Simulation summary

Compound & Symmetry & System & Functional & Remark & Result & measured \\
\hline
Cu8P(100) surface & I4/mmm & d_slab = 11.3 Å & PBEsol & - & work function 4.39 eV & - \\
CdSn5Se6 & C2/m & neutral Se-on-Sn antisite (site 3 of 3), 36-atom cell, from the pure elements & MACE-MPA-0 (machine-learned potential) & - & defect formation enthalpy ΔHf 1.12 eV & - \\
SrAuZn & Pnma & - & PBEsol & - & formation energy per atom -0.55 eV atom⁻¹ & - \\
Au4Cu2Zn3(001) surface & C2/m & d_slab = 11.8 Å & r2SCAN & - & mean distance to the closest neighbouring atom 2.641 Å; extent of the slab's atomic coordinates along the surface normal 9.676 Å; shortest interatomic contact 2.634 Å & - \\
Ag2CdGeS4(100) surface & I-42m & d_slab = 8.4 Å & HSE06 & - & VBM depth below vacuum 6.51 eV & - \\
In6AlP3As4 & Cm & neutral Al-on-As antisite defect (Al_As) (site 3 of 4), 42-atom simulation cell & BEEF-vdW & - & mean density of states in a window of roughly ±0.4 eV centred on EF 0.426 states/eV per atom & - \\
ZrO2(010) surface & C2/m & d_slab = 7.4 Å & r2SCAN+D3(BJ)-ATM & - & surface energy σ 1.63 J/m^2 & ZrO2 (amorphous): mean surface energy = 0.5 J/m² (surface in air, drop solution calorimetry) \\
Pb2STe & R3m & - & LDA & - & calculated minimum direct energy gap 1.468 eV & - \\
SrZn2Al5(010) surface & Immm & d_slab = 11.0 Å & r2SCAN+SOC & doubtful & mean density of states in a window of roughly ±0.2 eV centred on EF 0.291 states/eV per atom & - \\
PtAu2(11-20) surface & P-3m1 & d_slab = 4.3 Å & r2SCAN & - & work function 5.11 eV & - \\
RbLi2F3(100) surface & I4/mmm & d_slab = 9.6 Å & HSE06 & - & mean distance to the closest neighbouring atom 2.034 Å; extent of the slab's atomic coordinates along the surface normal 7.902 Å; shortest interatomic contact 1.798 Å & - \\
ZrPd2Si2 & I4/mmm & - & GAM & - & mean density of states in a window of roughly ±0.4 eV centred on EF 0.476 states/eV per atom & - \\
Hf2Zr3Se10 & P-1 & S atom occupying a Se lattice site (S_Se) (site 3 of 5), 1/20 substitution & r2SCAN+D3(BJ) & - & ΔE_sub -0.47 eV & - \\
Pd3PtGe2 & C2/c & Si atom occupying a Ge lattice site (Si_Ge), 1/8 substitution & r2SCAN & - & mean density of states in a window of roughly ±0.4 eV centred on EF 0.205 states/eV per atom & - \\
CdZnS2(100) surface & Pmn21 & d_slab = 3.9 Å & PBEsol & - & electron affinity χ 3.56 eV & - \\
Ba3Au9Sn2 & C2/m & - & optPBE-vdW & - & mean density of states in a window of roughly ±0.4 eV centred on EF 0.351 states/eV per atom & - \\